- the aqueous cleavage of the Si-N bond of Si(OH)F2-NHSiH3 (a cluster model of silicon nitride) by H2F3⁻, 3 further explicit waters, etchant at 1 mol/L, associative path: ωB97M-V/C-PCM//B3LYP-D4 (remark: this method missed its lab check; ωB97M-V's Si-N barriers are far below those from measured etch rates) overall free-energy barrier ΔG‡ (25 °C, largest climb from the reactants or any earlier minimum) 30.2 kJ mol⁻¹, per-bond log10 TST rate (rate in s⁻¹) for 1 M etchant at T = 25 °C 7.5
- aqueous cleavage of the Si-Si bond of SiH(OSiH3)(SiH3)-SiH3 (a cluster model of silicon's native oxide) by water (helped by H3PO4), 3 further explicit waters, etchant at 1 mol/L, associative path: LC-ωPBE-D3(BJ)/SMD//B3LYP-D4 (remark: this method missed its lab check) overall free-energy barrier ΔG‡ (25 °C, largest climb from the reactants or any earlier minimum) 134.6 kJ mol⁻¹, per-bond log10 TST rate (rate in s⁻¹) for 1 M etchant at T = 25 °C -10.8
- the aqueous cleavage of the Si-Si bond of SiH(SiH3)2-SiH3 (a cluster model of silicon) by water, 4 further explicit waters, in pure water, direct path with no adduct: ωB97M-V/SMD//B3LYP-D4 (remark: this method missed its lab check) overall free-energy barrier ΔG‡ (25 °C, largest climb from the reactants or any earlier minimum) 147.0 kJ mol⁻¹, log10 k (Eyring, per bond, k in s⁻¹, 25 °C, pure water) -13.0
- aqueous Si-N bond scission in Si(NHSiH3)2F-NHSiH3 (a cluster representing silicon nitride) by H3PO4 in the presence of H3O⁺, 3 further explicit waters, etchant at 1 mol/L, its parts already together, associative path: ωB97M-V/C-PCM//B3LYP-D4 (remark: this method missed its lab check; ωB97M-V's Si-N barriers are far below those from measured etch rates) overall free-energy barrier ΔG‡ (25 °C, largest climb from the reactants or any earlier minimum) 38.5 kJ mol⁻¹, lg(k/s⁻¹) per bond from Eyring theory at 25 °C and c(preassociated etchant) = 1 mol/L 6.1
- O-O-bond-conserving cleavage of the Si-N bond of Si(NHSiH3)2(OH)-NHSiH3 by H2O2 in water (cluster model of silicon nitride), 3 further explicit waters, etchant at 1 mol/L, associative path: r2SCAN-D4/SMD//B3LYP-D4 (remark: this method missed its lab check; ωB97M-V's Si-N barriers are far below those from measured etch rates) overall free-energy barrier ΔG‡ (25 °C, largest climb from the reactants or any earlier minimum) 83.0 kJ mol⁻¹, per-bond log10 TST rate (rate in s⁻¹) for 1 M etchant at T = 25 °C -1.7
- Ta–O bond cleavage in TaO(OH)2-OTaO(OH)2 (a cluster model of Ta2O5) by H3PO4 in aqueous solution, 1 further explicit water, etchant at 1 mol/L, an alternative to the lowest path found, a path on which the metal first binds the new group: LC-ωPBE-D3(BJ)/SMD//B3LYP-D4 (remark: this method missed its lab check; the metal has fewer neighbors than in many solids, so may react far more easily than its film; the metal may hold too few waters; ωB97M-V's barriers on metals are below measured ones; forms with a further bridge, which can be much lower, were left out) overall free-energy barrier ΔG‡ (25 °C, largest climb from the reactants or any earlier minimum) 69.3 kJ mol⁻¹
- the aqueous cleavage of the Si-Si bond of SiH2(SiH3)-SiH3 (a cluster model of silicon) by F⁻, 4 further explicit waters, etchant at 1 mol/L, an alternative to the lowest path found, associative path: LC-ωPBE-D3(BJ)/SMD//B3LYP-D4 (remark: this method missed its lab check) overall free-energy barrier ΔG‡ (25 °C, largest climb from the reactants or any earlier minimum) 129.2 kJ mol⁻¹
- aqueous cleavage of the Si-O bond of Si(OSi(OH)3)(OH)2-OSi(OH)3 (a cluster model of SiO2) by water (helped by H3PO4), 3 further explicit waters, etchant at 1 mol/L, an alternative to the lowest path found, associative path: ωB97M-V/C-PCM//B3LYP-D4 (remark: this method missed its lab check) overall free-energy barrier ΔG‡ (25 °C, largest climb from the reactants or any earlier minimum) 85.7 kJ mol⁻¹
- the aqueous oxidation of the Si-H bond of Si(OSiH3)2(SiH3)-H (a cluster model of silicon's native oxide) by HO2⁻, 3 further explicit waters, etchant at 1 mol/L, multistep oxidation: r2SCAN-D4/SMD//B3LYP-D4 (remark: this method missed its lab check) overall free-energy barrier ΔG‡ (25 °C, largest climb from the reactants or any earlier minimum) 19.7 kJ mol⁻¹, per-bond log10 TST rate (rate in s⁻¹) for 1 M etchant at T = 25 °C 9.3
- the aqueous oxidation of the Si-H bond of Si(GeH3)3-H (a cluster model of SiGe) by H2O2 with HF, 3 further explicit waters, etchant at 1 mol/L, its parts already together, one-step oxidation: PBE0-D3(BJ)/SMD//B3LYP-D4 (remark: this method missed its lab check) overall free-energy barrier ΔG‡ (25 °C, largest climb from the reactants or any earlier minimum) 131.7 kJ mol⁻¹, lg(k/s⁻¹) per bond from Eyring theory at 25 °C and c(preassociated etchant) = 1 mol/L -10.3
- B-N bond hydrolysis (aq) of the BN cluster model B(NH2)(OH)-NHB(NH2)2, 3 further explicit waters, in pure water, an alternative to the lowest path found, associative path: PBE0-D3(BJ)/SMD//B3LYP-D4 (remark: this method missed its lab check) overall free-energy barrier ΔG‡ (25 °C, largest climb from the reactants or any earlier minimum) 83.4 kJ mol⁻¹
- Si–O cleavage reaction Si(CH3)2(OH)–OSiH3 + HF2⁻ + NH4⁺ in water (cluster model of low-κ OSG), 3 further explicit waters, etchant at 1 mol/L, its parts already together, associative path: LC-ωPBE-D3(BJ)/SMD//B3LYP-D4 (remark: this method missed its lab check) overall free-energy barrier ΔG‡ (25 °C, largest climb from the reactants or any earlier minimum) 75.4 kJ mol⁻¹, lg(k/s⁻¹) per bond from Eyring theory at 25 °C and c(preassociated etchant) = 1 mol/L -0.4
- the aqueous oxidation of the Si-Ge bond of SiF3-Ge(GeH3)3 (a cluster model of SiGe) by peracetic acid, 3 further explicit waters, etchant at 1 mol/L, an alternative to the lowest path found, multistep oxidation: r2SCAN-D4/SMD//B3LYP-D4 (remark: this method missed its lab check; ωB97M-V's barriers for Ge and SiGe are far above those from measured etch rates) overall free-energy barrier ΔG‡ (25 °C, largest climb from the reactants or any earlier minimum) 30.9 kJ mol⁻¹
- oxidation by aqueous peracetic acid plus HF of the Si-Si back bond of SiH(OH)-Si on an edge of an H-capped Si10 cluster ((100) model), 3 further explicit waters, etchant at 1 mol/L, its parts already together, multistep oxidation: LC-ωPBE-D3(BJ)/SMD//B3LYP-D4 (remark: this method missed its lab check) overall free-energy barrier ΔG‡ (25 °C, largest climb from the reactants or any earlier minimum) 84.7 kJ mol⁻¹, lg(k/s⁻¹) per bond from Eyring theory at 25 °C and c(preassociated etchant) = 1 mol/L -2.0
- H3PO4-mediated scission of the Si–O bond of Si(C6H5)(OH)2-OSiH3, a cluster model of a low-κ film or a silane monolayer, in water, 3 further explicit waters, etchant at 1 mol/L, associative path: ωB97M-V/C-PCM//B3LYP-D4 (remark: this method missed its lab check) overall free-energy barrier ΔG‡ (25 °C, largest climb from the reactants or any earlier minimum) 71.5 kJ mol⁻¹, per-bond log10 TST rate (rate in s⁻¹) for 1 M etchant at T = 25 °C 0.3
- the aqueous cleavage of the Si-Br bond of Si(SiH3)3-Br (a cluster model of silicon after a halogen's etch) by F⁻, 4 further explicit waters, etchant at 1 mol/L, associative path: ωB97M-V/SMD//B3LYP-D4 (remark: this method missed its lab check; rough, as its top isn't a saddle) overall free-energy barrier ΔG‡ (25 °C, largest climb from the reactants or any earlier minimum) 22.2 kJ mol⁻¹, per-bond log10 TST rate (rate in s⁻¹) for 1 M etchant at T = 25 °C 8.9, log k_2 (Eyring, per bond, k_2 in M⁻¹ s⁻¹, 25 °C, infinite dilution) 8.9
- aqueous-phase H2O2 oxidation of the Ge-H bond in the Ge(GeH3)(OH)2-H cluster model of Ge, 3 further explicit waters, etchant at 1 mol/L, an alternative to the lowest path found, one-step oxidation: ωB97M-V/C-PCM//B3LYP-D4 (remark: this method missed its lab check; probably too high, as this functional overestimates saddles with a long O-O bond; ωB97M-V's barriers for Ge and SiGe are far above those from measured etch rates) overall free-energy barrier ΔG‡ (25 °C, largest climb from the reactants or any earlier minimum) 159.3 kJ mol⁻¹
- H2O2/HF(aq) oxidation of the Si-H bond of Si(OH)-H at the edge of an H-passivated 10-Si-atom cage cut from bulk silicon, mimicking (100) silicon, 3 further explicit waters, etchant at 1 mol/L, its parts already together, an alternative to the lowest path found, one-step oxidation: ωB97M-V/C-PCM//B3LYP-D4 (remark: this method missed its lab check; probably too high, as this functional overestimates saddles with a long O-O bond) overall free-energy barrier ΔG‡ (25 °C, largest climb from the reactants or any earlier minimum) 137.6 kJ mol⁻¹
- the aqueous cleavage of the Ge-Ge bond of Ge(GeH3)(OH)2-GeH3 (a cluster model of germanium) by OH⁻, 1 further explicit water, etchant at 1 mol/L, associative path: PBE0-D3(BJ)/SMD//B3LYP-D4 (remark: this method missed its lab check; with so few waters the barrier may be far off; ωB97M-V's barriers for Ge and SiGe are far above those from measured etch rates) overall free-energy barrier ΔG‡ (25 °C, largest climb from the reactants or any earlier minimum) 60.7 kJ mol⁻¹, per-bond log10 TST rate (rate in s⁻¹) for 1 M etchant at T = 25 °C 2.2
- etch reaction of SiH(SiH3)(OH)-SiH3 with NH4⁺/F⁻ (silicon cluster model, Si-Si bond breaking, aqueous), 3 further explicit waters, etchant at 1 mol/L, its parts already together, an alternative to the lowest path found, associative path: r2SCAN-D4/SMD//B3LYP-D4 (remark: this method missed its lab check) overall free-energy barrier ΔG‡ (25 °C, largest climb from the reactants or any earlier minimum) 68.1 kJ mol⁻¹
- aqueous Si(GeH3)(OH)2-GeH3 + OH⁻ reaction (Si–Ge cleavage, SiGe cluster model), no further explicit waters, etchant at 1 mol/L, associative path: ωB97M-V/SMD//B3LYP-D4 (remark: this method missed its lab check; with so few waters the barrier may be far off; ωB97M-V's barriers for Ge and SiGe are far above those from measured etch rates) overall free-energy barrier ΔG‡ (25 °C, largest climb from the reactants or any earlier minimum) 54.6 kJ mol⁻¹, per-bond log10 TST rate (rate in s⁻¹) for 1 M etchant at T = 25 °C 3.2
- splitting of the Ge-Ge bond by aqueous F⁻ in the GeH2(GeH3)-GeH3 cluster representing germanium, 4 further explicit waters, etchant at 1 mol/L, direct path with no adduct: PBE0-D3(BJ)/SMD//B3LYP-D4 (remark: this method missed its lab check; ωB97M-V's barriers for Ge and SiGe are far above those from measured etch rates) overall free-energy barrier ΔG‡ (25 °C, largest climb from the reactants or any earlier minimum) 159.4 kJ mol⁻¹, per-bond log10 TST rate (rate in s⁻¹) for 1 M etchant at T = 25 °C -15.1
- the aqueous oxidation of the Si-As bond of SiH2(OH)-AsH2 (a cluster model of arsenic-doped silicon) by H2O2 with HCl, 3 further explicit waters, etchant at 1 mol/L, its parts already together, multistep oxidation: r2SCAN-D4/SMD//B3LYP-D4 (remark: this method missed its lab check) overall free-energy barrier ΔG‡ (25 °C, largest climb from the reactants or any earlier minimum) 52.6 kJ mol⁻¹, lg(k/s⁻¹) per bond from Eyring theory at 25 °C and c(preassociated etchant) = 1 mol/L 3.6
- GeF3-NH2 + HF2⁻ reaction in water (Ge–N cleavage, cluster model of an oxidized Ge nitride surface), 3 further explicit waters, etchant at 1 mol/L, a second alternative to the lowest path found, associative path: LC-ωPBE-D3(BJ)/SMD//B3LYP-D4 (remark: this method missed its lab check; rough, as a constrained structure stands in for a saddle) overall free-energy barrier ΔG‡ (25 °C, largest climb from the reactants or any earlier minimum) 91.8 kJ mol⁻¹